Simulation summary

Calculations on a Ru atom (bonded to 1 O at 2.17 Å, 9 Ru at 2.62 to 2.75 Å and 1 Hf at 3.57 Å; in the electrode's outer plane) in a stack of Ru(0001)/amorphous HfO2/Ru(0001) stack with LAK ΔSCF on r²SCAN geometries (remark: atoms' shifts narrowly missed their lab check; one small model of the interface; the stack has a lower, rebuilt form) yield a Ru 3d binding energy relative to gas-phase RuO4 (solid referenced to the Fermi level, gas to the vacuum level) of -15.49 eV and a Ru 3d CLS vs. mean BE inside the electrode of -0.25 eV.